Calculated properties

- ZnIn2Te4 (space group I-4), +1.6% biaxial strain in the (001) plane: PBE+D3 computed minimum direct band gap 0.827 eV [measured: unstrained ZnIn2Te4 (I-4): smallest direct gap 1.87 eV (reflectivity)]
- ZnB2ZrO6 (space group R-3, no. 148): HSE06@PBE computed minimum direct band gap 6.287 eV
- CdSnS$_2$ (space group R3m), [1$\bar{1}$00] axis strained uniaxially by +1.5%: r2SCAN+rVV10 computed minimum direct band gap 0.894 eV
- ScCu$_2$InO$_4$ (space group C2/m), [001] axis strained uniaxially by +1%: GGA-PBEsol computed minimum direct band gap 1.257 eV
- AlPS4 (space group I222): GW (G0W0@PBE) computed minimum direct band gap 4.380 eV
- carbon dioxide (space group P6$_2$22), under 3 GPa: LDA computed minimum direct band gap 6.564 eV
- ZnSnO$_2$ (space group P4mm), under 6 GPa: B3LYP computed minimum direct band gap 2.611 eV
- lead zirconate titanate 50/50 (space group Pmm2), under biaxial strain of +2.25% in the (010) plane, other dimensions fixed: LDA computed minimum direct band gap 2.200 eV
- W2S3Se, sheet: GGA-PBEsol computed minimum direct band gap 1.837 eV
- anhydrous magnesium chloride (space group Pnnm): GGA-PBE computed minimum direct band gap 4.949 eV [measured: MgCl2 (R-3m): band gap 9.2 eV]
- MgZnNBr (space group R3m), under 1.5 GPa: HSE06@PBE computed minimum direct band gap 2.611 eV
- hafnium germanate (space group P$\bar{4}$m2), under 20 GPa: LDA (VWN) computed minimum direct band gap 1.400 eV